| Formula | System | Functional | Remark | E_th (thermochemical, 0 K) [eV] |
|---|---|---|---|---|
| gas-phase ion-pair formation e⁻ + MeN=CH2 → CH2NCH2⁺ + H⁻ + e⁻ | parent molecule: N-methylmethanimine | ωB97M-V//ωB97X-D3(BJ) | not checked against measurements | 9.75 |